Simulation summary

Gd2SCl4 [C2/c, monoclinic], neutral chlorine monovacancy (next to 2 Gd), 28-atom supercell by DFT-HSE06 -> theoretical largest energy gap near the Fermi level 3.665 eV, theoretical energy separation between the highest filled and lowest empty states 0.502 eV, total magnetic moment per cell 57 μB, largest on-site spin moment 7.143 μB